Task: estimate the r2SCAN+rVV10 result for KGdGeS4 (P21, monoclinic).
Answer: 44 component of the elastic stiffness tensor in Voigt notation 10.0 GPa, 55 component of the elastic stiffness tensor in Voigt notation 15.2 GPa, 66 component of the elastic stiffness tensor in Voigt notation 17.5 GPa, 15 component of the elastic stiffness tensor in Voigt notation -9.6 GPa, 25 component of the elastic stiffness tensor in Voigt notation 0.2 GPa and 35 component of the elastic stiffness tensor in Voigt notation 0.6 GPa

Q: What does DFT (r2SCAN) give for Sr2CuAgN (P4/mmm, tetragonal)?
A: The 11 component of the elastic stiffness tensor in Voigt notation is 106 GPa, the 12 component of the elastic stiffness tensor in Voigt notation is 23.9 GPa, the 13 component of the elastic stiffness tensor in Voigt notation is 31.3 GPa, the 33 component of the elastic stiffness tensor in Voigt notation is 156 GPa, the 44 component of the elastic stiffness tensor in Voigt notation is 25.7 GPa and the 66 component of the elastic stiffness tensor in Voigt notation is 20.6 GPa.

Task: estimate the DFT (r2SCAN) result for Mn5Si (Amm2, orthorhombic).
Answer: 11 component of the elastic stiffness tensor in Voigt notation 158 GPa, 12 component of the elastic stiffness tensor in Voigt notation 61.5 GPa, 13 component of the elastic stiffness tensor in Voigt notation 73.6 GPa, 22 component of the elastic stiffness tensor in Voigt notation 165 GPa, 23 component of the elastic stiffness tensor in Voigt notation 66.2 GPa and 33 component of the elastic stiffness tensor in Voigt notation 122 GPa

Q: What does DFT (r2SCAN) give for TiRh4Zn2Al (P4/mmm, tetragonal)?
A: The 11 component of the elastic stiffness tensor in Voigt notation is 349 GPa, the 12 component of the elastic stiffness tensor in Voigt notation is 124 GPa, the 13 component of the elastic stiffness tensor in Voigt notation is 157 GPa, the 33 component of the elastic stiffness tensor in Voigt notation is 318 GPa, the 44 component of the elastic stiffness tensor in Voigt notation is 109 GPa and the 66 component of the elastic stiffness tensor in Voigt notation is 91.1 GPa.

Task: estimate the r2SCAN+rVV10 result for C11H9CuIN3O (P-1, triclinic).
Answer: 45 component of the elastic stiffness tensor in Voigt notation -1.6 GPa, 46 component of the elastic stiffness tensor in Voigt notation 0.5 GPa and 56 component of the elastic stiffness tensor in Voigt notation -3.0 GPa

Task: estimate the DFT (r2SCAN) result for Ba2Rh2Sn2N (C2/m).
Answer: 44 component of the elastic stiffness tensor in Voigt notation 25.2 GPa, 55 component of the elastic stiffness tensor in Voigt notation 23.0 GPa, 66 component of the elastic stiffness tensor in Voigt notation 25.7 GPa, 15 component of the elastic stiffness tensor in Voigt notation -6.0 GPa, 25 component of the elastic stiffness tensor in Voigt notation 5.5 GPa and 35 component of the elastic stiffness tensor in Voigt notation 0.8 GPa

Q: What does DFT (r2SCAN) give for Ca2Pt3Ga4Sn (P-4m2, tetragonal)?
A: The 11 component of the elastic stiffness tensor in Voigt notation is 118 GPa, the 12 component of the elastic stiffness tensor in Voigt notation is 76.1 GPa, the 13 component of the elastic stiffness tensor in Voigt notation is 91.7 GPa, the 33 component of the elastic stiffness tensor in Voigt notation is 156 GPa, the 44 component of the elastic stiffness tensor in Voigt notation is 26.0 GPa and the 66 component of the elastic stiffness tensor in Voigt notation is 22.6 GPa.

Task: estimate the DFT (r2SCAN) result for ZrGa (I41/amd).
Answer: 11 component of the elastic stiffness tensor in Voigt notation 207 GPa, 12 component of the elastic stiffness tensor in Voigt notation 90.4 GPa, 13 component of the elastic stiffness tensor in Voigt notation 60.5 GPa, 33 component of the elastic stiffness tensor in Voigt notation 275 GPa, 44 component of the elastic stiffness tensor in Voigt notation 68.5 GPa and 66 component of the elastic stiffness tensor in Voigt notation 137 GPa

Q: What does r2SCAN+U+rVV10 give for RbVCl3 (P63/mmc)?
A: The 11 component of the elastic stiffness tensor in Voigt notation is 43.5 GPa, the 12 component of the elastic stiffness tensor in Voigt notation is 14.4 GPa, the 13 component of the elastic stiffness tensor in Voigt notation is 9.8 GPa, the 33 component of the elastic stiffness tensor in Voigt notation is 53.4 GPa and the 44 component of the elastic stiffness tensor in Voigt notation is 1.1 GPa.

Task: estimate the DFT (r2SCAN) result for Mg5CuAu6 (Immm, orthorhombic).
Answer: 44 component of the elastic stiffness tensor in Voigt notation 61.0 GPa, 55 component of the elastic stiffness tensor in Voigt notation 10.3 GPa and 66 component of the elastic stiffness tensor in Voigt notation 57.2 GPa

Task: estimate the DFT (r2SCAN) result for La5PtGe2 (Pbam, orthorhombic).
Answer: 11 component of the elastic stiffness tensor in Voigt notation 72.5 GPa, 12 component of the elastic stiffness tensor in Voigt notation 29.5 GPa, 13 component of the elastic stiffness tensor in Voigt notation 49.4 GPa, 22 component of the elastic stiffness tensor in Voigt notation 85.3 GPa, 23 component of the elastic stiffness tensor in Voigt notation 41.0 GPa and 33 component of the elastic stiffness tensor in Voigt notation 106 GPa

Q: What does r2SCAN+rVV10 give for C12H10Cl2N2Zn (P-1, triclinic)?
A: The 44 component of the elastic stiffness tensor in Voigt notation is 11.9 GPa, the 55 component of the elastic stiffness tensor in Voigt notation is 13.9 GPa, the 66 component of the elastic stiffness tensor in Voigt notation is 13.0 GPa, the 14 component of the elastic stiffness tensor in Voigt notation is -5.6 GPa, the 15 component of the elastic stiffness tensor in Voigt notation is -0.7 GPa and the 16 component of the elastic stiffness tensor in Voigt notation is -1.4 GPa.

Q: What does r2SCAN+U give for Ca2MnHfO6 (P21/c, monoclinic)?
A: The 11 component of the elastic stiffness tensor in Voigt notation is 304 GPa, the 12 component of the elastic stiffness tensor in Voigt notation is 143 GPa, the 13 component of the elastic stiffness tensor in Voigt notation is 101 GPa, the 22 component of the elastic stiffness tensor in Voigt notation is 316 GPa, the 23 component of the elastic stiffness tensor in Voigt notation is 98.8 GPa and the 33 component of the elastic stiffness tensor in Voigt notation is 353 GPa.

Task: estimate the DFT (r2SCAN) result for CuScF5 (C2/c, monoclinic).
Answer: 46 component of the elastic stiffness tensor in Voigt notation -10.4 GPa

Q: What does DFT (r2SCAN) give for Zr4AgZn3 (P4/mmm, tetragonal)?
A: The 11 component of the elastic stiffness tensor in Voigt notation is 159 GPa, the 12 component of the elastic stiffness tensor in Voigt notation is 70.1 GPa, the 13 component of the elastic stiffness tensor in Voigt notation is 109 GPa, the 33 component of the elastic stiffness tensor in Voigt notation is 126 GPa, the 44 component of the elastic stiffness tensor in Voigt notation is 56.3 GPa and the 66 component of the elastic stiffness tensor in Voigt notation is 7.4 GPa.

Task: estimate the DFT (r2SCAN) result for Ca4Au3Ge (I4/mmm, tetragonal).
Answer: 11 component of the elastic stiffness tensor in Voigt notation 90.7 GPa, 12 component of the elastic stiffness tensor in Voigt notation 33.7 GPa, 13 component of the elastic stiffness tensor in Voigt notation 36.2 GPa, 33 component of the elastic stiffness tensor in Voigt notation 91.1 GPa, 44 component of the elastic stiffness tensor in Voigt notation 29.4 GPa and 66 component of the elastic stiffness tensor in Voigt notation 14.1 GPa